Computed values

HSE06 trap levels in a multiphonon trap-assisted tunnelling and Tsu-Esaki device model predicts that threefold F in HfO2, 4.6 nm on 1.6 nm of SiO2 with a dipole of +0.4 V has a common logarithm of the gate leakage in amperes per square centimeter of -6.47.